Compound; Symmetry; Case; Method; Result
Ag1 Pt1 Sc1; P4/nmm; V_Sc[0] defect, 24-atom cell; HSE06 hybrid DFT; density of states N(E) averaged over approximately E_F ± 0.4 eV 0.391 states/eV per atom
Al2 Cu2 Ir1 Pt1 Ti2; P-4m2; Pb_Al defect, 1 in 8; r2SCAN+rVV10; energy of substitution 2.17 eV
Ag3 Pd5; Fmmm; (1 1 0) surface plane, 4.5 Å film; PET-MAD-S 1.6 (machine-learned potential); specific surface energy 1.29 J/m^2
Au2 Cu1 Pd2; C2/m; (1 1 0) surface plane, 14.1 Å film; DFT (PBEsol); WF 4.99 eV
C15 TiCo2; Fd-3m; Ge_Co defect, 1 in 16; r2SCAN+rVV10; density of states N(E) averaged over approximately E_F ± 0.4 eV 1.276 states/eV per atom
Ag1 Ga2 Pd8; C2/m; -; r2SCAN-L; calculated bandgap energy 0.00 eV
BaRhIrSn2; P4/nmm; (100) surface, 4.6 Å film; r2SCAN meta-GGA; specific surface energy 0.82 J/m^2
Ag5 Al1 Cu6; Cm; H_i[0] defect, 36-atom cell, from the pure elements; PET-OMat-S (machine-learned potential); energy of formation 0.34 eV